First-principles data

When NSc$_{2}$Zn (space group Cmcm) is calculated with r2SCAN, the lattice constant a is 3.191 Å, the lattice constant b is 17.05 Å, the unit-cell edge length c is 4.459 Å, the density is 4.637 g/cc, the average nearest-neighbor distance is 2.320 Å and the mean separation ⟨d⟩ between scandium and its 2 closest neighbors is 2.231 Å.

In experiments on Co (fcc, Fm-3m), the work function is 5 eV. We ran PBEsol on a (110)-oriented surface of Co (space group Fm-3m) (3.7 Å film) and found that its work function Φ is 4.48 eV.

When a neutral native titanium interstitial (Ti$_\text{i}$) in Cs$_{2}$F$_{6}$NaTi (space group Fm-3m) (30-atom cell) is calculated with PBEsol+DMFT, the largest long-lived d-shell local moment in the paramagnetic state is 0.977 μB and the maximum equal-time d-shell moment is 1.542 μB.

When WAl2 (space group Fmmm) is calculated with r2SCAN, the lattice constant a is 4.558 Å, the lattice constant b is 4.543 Å, the unit-cell edge length c is 8.785 Å, the density is 8.682 g/cc, the average nearest-neighbor distance is 2.680 Å and the mean separation ⟨d⟩ between aluminum and its 10 closest neighbors is 2.756 Å.